Simulation summary

Calculations on Ga2CuPS2 in I-4m2 with hybrid DFT (HSE06) yield a calculated minimum direct energy gap of 1.588 eV and a reciprocal of the direction-averaged inverse hole effective mass of 0.404 m_0.

Calculations on SrB2PbO6 in R-3 (+3% biaxial strain in the (0001) plane, other dimensions held) with hybrid DFT (HSE06) yield a calculated minimum direct energy gap of 3.954 eV, an energy difference ΔE with respect to the unstrained lattice of 18.71 meV atom⁻¹ and a mean biaxial stress (tension positive) of 7.789 GPa.

With DFT (PBEsol), we obtain for hafnium oxysulfide (HfOS) in P213 (uniaxially strained by +3% along [001], zero transverse strain) a calculated minimum direct energy gap of 3.410 eV.

With DFT (r2SCAN), we obtain for cesium vanadium bromide (CsVBr6) in F-43m a calculated minimum direct energy gap of 0.572 eV.